Computed values

According to r2SCAN+rVV10, C15H6F4INO in P2_1, no. 4 has a C–H nearest-neighbor distance of 1.08 Å, a C–N nearest-neighbor distance of 1.31 Å, a C–F nearest-neighbor distance of 1.33 Å, a C–O nearest-neighbor distance of 1.34 Å, a closest C–C contact distance of 1.37 Å and a C–I nearest-neighbor distance of 2.10 Å. At the r²SCAN level, Y2Ni3P4 in P-4m2, no. 115 shows an atomic volume of 15.1 Å³/atom. At the r²SCAN level, Ba2MnPt4Sn3 in P-4m2, no. 115 shows an absolute local spin moment on Mn including SOC of 4.21 μ_B. At the r²SCAN level, CaMg7Zn5 in Imm2, no. 44 (remark: metallic, and in good metals electrons carry most of the heat) shows a ratio of bulk to shear moduli (K/G) of 1.48, a speed of sound (longitudinal) of 5.24 km/s, a S-wave velocity VS of 3.12 km/s, a Debye-averaged speed of sound of 3.45 km/s, a Debye temp. of 383 K and a minimal lattice thermal conductivity (k_min) of 0.89 W/m·K. According to r²SCAN, Cu6SnWSe8 in F-43m, no. 216 has an occupied W 5d band centre relative to the VBM of -4.00 eV, a Se 4p electron count per atom (filled states) of 4.6 and an occupied Se 4p band centre relative to the VBM of -3.72 eV. At the r²SCAN level, Hf2P in Pnnm shows a single-crystal elastic constant C44 of 112 GPa, a single-crystal elastic constant C55 of 104 GPa and a single-crystal elastic constant C66 of 71.6 GPa. At the r²SCAN level, ZrAuB in Cmcm shows a total DOS at the Fermi energy calculated with SOC of 0.25 per eV per atom. At the r2SCAN+rVV10 level, Ho2Se3 (holmium sesquiselenide) in Fddd, no. 70 shows a mean Bader charge on holmium atoms of 1.89 e and a mean Bader charge on selenium atoms of -1.26 e.